Computed values

Crystal & Symmetry & System & experiment & Theory & Result \\
\hline
TiAuGa & F$\bar{4}$3m, No. 216 & - & - & DFT (r2SCAN) & heat of formation -0.5 eV per atom \\
Fe7Ga & Im-3m & - & - & r2SCAN, quasi-harmonic to first order & average linear CTE at 300 K (r2SCAN) 11.8 10⁻⁶/K; average linear thermal expansion coefficient from 300 to 1000 K calculated with r2SCAN 12.7 10⁻⁶/K; Grüneisen γ (300 K, r²SCAN) 1.86; thermal pressure coefficient αK_T at 300 K calculated with r²SCAN 5.92 MPa/K \\
Zr3BeB5 & Amm2 & - & - & DFT (r2SCAN) & modulus of rigidity (G) 214 GPa; E 485 GPa \\
Ca$_3$InO$_4$ & Pm$\bar{3}$m, No. 221 & - & - & r2SCAN, for the best-conducting or the mean polarisation & interband onset energy (interband ε₂ = 1, best-conducting or average polarisation) 2.80 eV; lowest plasmon energy ħω_p (highest-conductivity or averaged polarization) 1.55 eV \\
GaSi2P & R3m & temperature: 300, grain: 20 & - & Boltzmann equation in r2SCAN & orientation-averaged phonon thermal conductivity at 300 K from r²SCAN Boltzmann transport calculations 62.24 W/(m·K); smallest principal value of the lattice thermal conductivity tensor at 300 K from the Boltzmann transport equation with r²SCAN 55.03 W/(m·K); lattice thermal conductivity anisotropy ratio κ$_{max}$/κ$_{min}$ at 300 K (BTE, r2SCAN) 1.20; average phonon broadening relative to mode frequency at 300 K from the BTE with the r2SCAN functional 0.47 %; r2SCAN BTE coherent share of κ$_{lat}$ at 300 K 0.20 %; average lattice thermal conductivity at 300 K for a grain size of 20 nm (r2SCAN) 8.7 W/(m·K) \\
LaPrTe$_2$ & R$\bar{3}$m, No. 166 & - & - & r2SCAN+rVV10, from the optical spectrum & free-carrier plasma frequency ω$_p$ 4.91 eV \\
Os$_2$Si & Fm$\bar{3}$m, No. 225 & - & - & DFT (r2SCAN) & heat of formation 0.2 eV per atom \\
AgAuGa$_2$Te$_4$ & Pc, No. 7 & - & - & r2SCAN+rVV10 & bulk modulus 52 GPa \\
Co2O3 & R-3c & - & Co2O3 (hexagonal): density 5.18 g/cm³ & r2SCAN+U & ρ 6.49 g/cm3; energy above the convex hull of competing phases 44 meV/atom \\
ZnS & P6$_3$mc, No. 186 & - & ZnS (phase not stated): band gap 3.54 eV (bulk) & hybrid DFT (HSE06) & theoretical bandgap 3.3 eV \\
Ta3Al2C & P4132 & - & - & DFT (r2SCAN) & width of the photon-energy range with indefinite permittivity 0.00 eV; chroma in the L*a*b* color space 4; lightness index L* 78; a* (+ red, − green) 1; color coordinate b* 4; smallest principal value of ħω_p 2.21 eV \\
InGa$_2$S$_3$ & Pnnm, No. 58 & temperature: 300 & - & r2SCAN+rVV10 & phonon thermal conductivity κ$_{ph}$ in the direction where it is highest, from the Boltzmann equation with r2SCAN at 300 K 14.51 W/(m·K); directionally averaged lattice thermal conductivity κ$_l$ at 300 K for a monoisotopic composition (Peierls–Boltzmann equation, r2SCAN) 7.08 W/(m·K); four-phonon scattering rate of heat-carrying phonons normalized to their total rate at 300 K (Boltzmann equation, r2SCAN functional) 6.0 %; κ-weighted median phonon MFP (r2SCAN, BTE, 300 K) 65.7 nm; lattice thermal conductivity along the a axis at 300 K from the Boltzmann transport equation with r2SCAN 2.65 W/(m·K); r2SCAN lattice thermal conductivity κ$_L$ in the b direction at 300 K from the phonon Boltzmann equation 3.78 W/(m·K) \\
TiNb2 & P21/m & (210) surface & - & r2SCAN+rVV10 & electron work function 4.2 eV \\
ZrW2O8 & C2/c & temperature: 300 & ZrW2O8 (P213): thermal conductivity 0.8 W/(m K) (298 K) & Boltzmann equation in r2SCAN+rVV10 & orientation-averaged phonon thermal conductivity at 300 K from r²SCAN Boltzmann transport calculations 6.60 W/(m·K); vdW-corrected r2SCAN phonon thermal conductivity κ$_{ph}$ in the direction of poorest heat conduction at 300 K 2.12 W/(m·K); lattice thermal conductivity anisotropy ratio κ$_{max}$/κ$_{min}$ at 300 K (BTE, r2SCAN) 4.84; mean phonon Γ/ω (r2SCAN+vdW, 300 K) 1.6 %; r2SCAN BTE coherent share of κ$_{lat}$ at 300 K 5.00 % \\
Ba$_3$LaSi$_4$ & Pmm2, No. 25 & - & - & r2SCAN, from the optical spectrum & free-carrier plasma frequency ω$_p$ 1.88 eV \\
Au2SnSb & P63/mmc & - & - & r2SCAN, from the Fermi surface & average plasma frequency 6.46 eV \\
MgZnO2 & R-3m & - & - & DFT (r2SCAN) & atomic volume 10 Å³/atom \\
LiBrO3 & Pnma & - & LiBrO3 (phase not stated): density 3.76 g/cm³ (298 K, X-ray) & DFT (r2SCAN) & ρ 3.82 g/cm3; energy above the convex hull of competing phases 82 meV/atom; cohesive energy per atom 2.92 eV per atom \\
AgInS$_2$ & R$\bar{3}$m, No. 166 & - & AgInS2 (chalcopyrite, I-42d): refractive index 2.5 & an independent-particle absorption spectrum (r2SCAN+rVV10, shifted to HSE06's gap) & theoretical absorption onset relative to the band gap 0.92 eV; birefringence (λ = 589 nm) 0.178; RI at 589 nm 2.67 \\
SrAgTeF & P4/nmm, No. 129 & - & - & DFT (r2SCAN) & atomic volume 23 Å³/atom \\
B2 PdCu & - & - & - & DFT (r2SCAN) & modulus of rigidity (G) 50 GPa; E 137 GPa \\
Cr4Al & R-3m & - & - & DFT (r2SCAN) & bulk modulus 114 GPa \\
Ir$_2$SnSb$_4$Te & Pnnm, No. 58 & temperature: 900, doping: 20 & - & r2SCAN with spin-orbit coupling & conductivity effective mass at an electron concentration of 10²⁰ cm⁻³ and 900 K 0.83 mₑ; maximum n-type power factor at 900 K (τ = 10 fs) 20.1 μW/(cm K²); (S²σ)_max for electron doping along the highest-PF axis (CRTA, τ = 10 fs, T = 900 K) 22.4 μW/(cm K²); transport effective mass of holes for p = 10²⁰ cm⁻³ at 900 K 0.37 mₑ; (S²σ)_max for hole doping (CRTA, τ = 10 fs, T = 900 K) 5.7 μW/(cm K²); p-type PF_max (best axis, 900 K, τ = 10 fs) 6.3 μW/(cm K²) \\
Cs$_2$BiVO$_6$ & P2$_1$/m, No. 11 & - & - & DFT (r2SCAN) & ρ 4.76 g/cm3; energy above the convex hull of competing phases 129 meV/atom; cohesive energy per atom 4.33 eV per atom \\